According to r²SCAN, LiBa2TiN3 (space group #129) has a formation enthalpy of -1.03 eV/atom.
At the HSE06 level, SrRuH3 (space group Pm-3m) shows a calculated electronic band gap of 0.00 eV.
At the r²SCAN level, ZrMn2 (space group #194) shows a largest local moment of 3.40 μB, a saturation magnetic polarisation Js of 0.00 T, an absolute DOS spin polarization at EF of 0.0 % and an E(lowest non-FM order) − E(FM) of -150 meV per magnetic atom.
At the r2SCAN+U level, LiFeO(PO4) (space group #67) shows a volumetric mass density of 3.38 g/cm^3, a signed distance to the hull of all other phases (positive above) of 184 meV/atom and a density of states at the Fermi level of 0.19 per eV per atom.
At the r2SCAN+rVV10 level, K2CdSnTe4 (space group #121) shows a V/N of 33.9 Å^3/atom.
According to HSE06, NiO (space group #225) has a calculated electronic band gap of 4.51 eV. In experiments on NiO (Fm-3m), the band gap is 3.7 eV (rock salt).
According to r²SCAN, Rb2PH2 (space group Cm) has a calculated minimum direct energy gap of 1.61 eV.
At the r²SCAN level, Cs3CoF5 (space group P-43m) shows a volumetric mass density of 4.04 g/cm^3, a signed distance to the hull of all other phases (positive above) of 69 meV/atom and an atomisation energy per atom of 3.90 eV/atom.
According to r2SCAN+U, PbNiSi2O6 (space group #15) has a largest local moment of 1.74 μB, a saturation magnetic polarisation Js of 0.00 T and an E(lowest non-FM order) − E(FM) of -2 meV per magnetic atom.
According to PBEsol+DMFT at 600 K with a fixed double counting, LaNi5 (space group F-43m) (double counting: fixed, kelvin: 600) has a proportion of states on the magnetic ions at the poorer edge of the DMFT band gap, defined as 0 if the gap is absent or set by a broad band of 0.0 %.
At the r²SCAN level, Rb2NbHO3 (space group #107) shows a magnetization M of 0.00 Bohr magnetons per atom.
At the PBE level, LiCoGe (space group #129) shows a V/N of 14.9 Å^3/atom.
At the r2SCAN+rVV10 level, K2NbTlPo4 (space group #121) shows a V/N of 38.7 Å^3/atom.
According to r²SCAN, La4CuMn3O12 (space group #2) has a V/N of 11.8 Å^3/atom.
According to HSE06, NaAlTe2 (space group Pna21) has a calculated minimum direct energy gap of 3.06 eV.
According to r2SCAN+rVV10, EuVO4 (space group #141) has a formation enthalpy of -3.03 eV/atom.